Simulation summary

Within r2SCAN, cubic BaInO3 [Pm-3m, cubic] is found to have a volume of 15.1 Å³ per atom.